DFT results

When adsorbed MoCl₄ reacting with adsorbed Si to give adsorbed MoCl₃ plus adsorbed SiCl on the Si-terminated (110) surface of Mo₃Si precovered with 8.9 Si per nm² (supercell area of 1.35 nm²) is calculated with rev-vdW-DF2, the length of the breaking Mo-Cl bond in the transition state is 2.50 angstrom, the Cl-Si bond length in the transition state (forming bond) is 2.43 angstrom, the rigid-slab imaginary frequency at the first-order saddle point, given as a positive number is 32 cm^-1, the Bader charge on the adsorbate in the transition state (net) is -0.90 e and the change in forward activation energy on including zero-point energy is -0.02 eV.